First-principles data

Within MACE-MPA-0 (machine-learned potential), gold incorporated on the molybdenum sublattice in layered hexagonal MgMoN₂ (1/8 substitution) (remark: doubtful) is found to have a substitution energy of 5.67 eV.
Selenium incorporated on the sulfur sublattice in a sheet of CoTeS (1/12 substitution) was studied in LDA (remark: doubtful: it includes the strain energy of another functional's geometry), where its substitution energy equals 0.26 eV.
Titanium incorporated on the palladium sublattice (site 1 of 2) in D022 TaPd₃ (1/27 substitution) was studied in PET-OMat-S (machine-learned potential), where its substitution energy equals 0.73 eV.
Within r2SCAN+D3(BJ), Si substituting for Sb (site 2 of 2) in CaSb (P-62m) (1 in 18) is found to have a substitution energy of 1.91 eV.
Arsenic incorporated on the tellurium sublattice (site 1 of 2) in LaYCu₂O₂Te₂ (P4mm) (1/8 substitution) was studied in r2SCAN+D3(BJ), where its substitution energy equals 0.55 eV.
Within MACE-MPA-0 (machine-learned potential), molybdenum incorporated on the scandium sublattice in NiAs-type scandium monotelluride (P6₃/mmc) (1/24 substitution) is found to have a substitution energy of 3.35 eV.
Phosphorus incorporated on the selenium sublattice (6-fold site) in K₂PbZrSe₄ (P2/m) (1/16 substitution) was studied in SOGGA (remark: doubtful: it includes the strain energy of another functional's geometry), where its substitution energy equals 1.72 eV.
Within SevenNet-0 (machine-learned potential), palladium incorporated on the iridium sublattice in L10 NbIr (1/16 substitution) is found to have a substitution energy of 0.67 eV.
Tin incorporated on the niobium sublattice in niobium pentoxide (P1̄) (1/8 substitution) was studied in LDA (remark: doubtful: it includes the strain energy of another functional's geometry), where its substitution energy equals 6.81 eV.
Manganese incorporated on the tungsten sublattice in NbWMo₆ (P4/mmm) (1/4 substitution) was studied in PBEsol, where its substitution energy equals 0.74 eV.
Within LDA, Sb substituting for Ga in β-GaS (P63/mmc) (1 in 16) (remark: doubtful: it includes the strain energy of another functional's geometry) is found to have a substitution energy of 2.45 eV.
Within HSE06, Al substituting for Si in GeSiC3 (R-3m) (1 in 8) (remark: doubtful: it includes the strain energy of another functional's geometry) is found to have a substitution energy of 1.00 eV.
V substituting for Nb in NbRu2Al (Fm-3m) (1 in 8) was studied in HSE06, where its substitution energy equals 0.22 eV.
Within PBEsol, tin incorporated on the aluminum sublattice in InGa₄AlSb₆ (Pm) (1/4 substitution) (remark: doubtful) is found to have a substitution energy of 0.53 eV.
Tantalum incorporated on the tin sublattice in fluorite-type PtSn₂ (1/16 substitution) was studied in optB88-vdW (remark: doubtful), where its substitution energy equals 0.03 eV.
Gallium incorporated on the silicon sublattice in reidite (zirconium silicate) (I4₁/a) (1/10 substitution) was studied in PBEsol, where its substitution energy equals 4.82 eV.
Within r2SCAN+D3(BJ)-ATM, scandium incorporated on the molybdenum sublattice in Cr3Si-type Mo₃Sn (1/24 substitution) is found to have a substitution energy of -0.81 eV.
Within HSE06, selenium incorporated on the phosphorus sublattice in ordered CaNi₂P₀.₅As₁.₅ (P4̄m2) (1/4 substitution) is found to have a substitution energy of 0.17 eV.
In substituting for Bi in Ti6ZnBi (Pm-3) (1 in 4) was studied in r²SCAN, where its substitution energy equals -0.12 eV.
Lithium incorporated on the silicon sublattice in hexagonal chromium disilicide (1/18 substitution) was studied in r²SCAN, where its substitution energy equals 0.74 eV.
Within r²SCAN, copper incorporated on the palladium sublattice (site 2 of 3) in La₂Pd₄AgSi₃ (P4̄m2) (1/16 substitution) is found to have a substitution energy of 0.98 eV.
Sodium incorporated on the zinc sublattice in ilmenite-type zinc metastannate (1/8 substitution) was studied in r²SCAN, where its substitution energy equals 1.69 eV.
Within PBEsol, strontium incorporated on the titanium sublattice in LT-TiPtGe (1/8 substitution) is found to have a substitution energy of 2.69 eV.
Arsenic incorporated on the oxygen sublattice (site 5 of 5) in barium iridate (C2/c) (1/18 substitution) was studied in PBEsol, where its substitution energy equals 3.99 eV.
Zinc incorporated on the silicon sublattice in CsCl-type iron monosilicide (1/16 substitution) was studied in LDA (remark: doubtful: it includes the strain energy of another functional's geometry), where its substitution energy equals 0.80 eV.
Within HSE06, zinc incorporated on the magnesium sublattice in MgPb₂SnS₄ (P1̄) (1/4 substitution) (remark: doubtful: the cells may differ in a second way, such as a distortion that only some of them made, so their differences needn't come from the stated change) is found to have a substitution energy of 1.45 eV.
Within r²SCAN, gold incorporated on the nickel sublattice (site 1 of 2) in CaNi₄O₈ (R3̄m) (1/8 substitution) (remark: doubtful: it includes the strain energy of another functional's geometry) is found to have a substitution energy of 4.04 eV.
Within r2SCAN+rVV10, Zn substituting for Cu in Pt2CuAl (Pmmm) (1 in 8) (remark: doubtful) is found to have a substitution energy of -0.60 eV.
Tellurium incorporated on the selenium sublattice in Ag₂CdSiS₂Se₂ (C2) (1/8 substitution) was studied in PET-OMat-S+D3(BJ) (machine-learned potential), where its substitution energy equals 0.51 eV.
Within PBEsol, bismuth incorporated on the tellurium sublattice (site 2 of 3) in Cd₅ZnSe₃Te₃ (P3m1) (1/9 substitution) is found to have a substitution energy of 1.90 eV.
Titanium incorporated on the silicon sublattice in fluorite-type nickel disilicide (1/16 substitution) was studied in HSE06 (remark: doubtful: it includes the strain energy of another functional's geometry), where its substitution energy equals -0.56 eV.
Within N12, phosphorus incorporated on the oxygen sublattice (2-fold site) in lithium niobate (Pm) (1/18 substitution) (remark: doubtful: it includes the strain energy of another functional's geometry) is found to have a substitution energy of 6.13 eV.